Computed values

Compound  Symmetry  Case  Theory  Result
Li2MgSb2O7  I4/mmm  under an applied pressure of 6 GPa  DFT (PBE)  CBM effective mass 0.39 mₑ
MnFeBr6  R3  +3.6% biaxial (0001) strain at constant perpendicular cell length  rev-vdW-DF2  max. atomic spin moment ms 3.599 μB; elastic strain energy 10.65 meV atom⁻¹; mean in-plane normal stress in the tension-positive convention 1.758 GPa